With DFT (PBEsol), we obtain for orthorhombic AlCuPt2 (Cmmm, orthorhombic) a volume of 14 Å³ per atom.
With DFT (PBEsol), we obtain for BaSrPd2Rh4In8 (P2/m) an energy of formation of -0.4 eV per atom.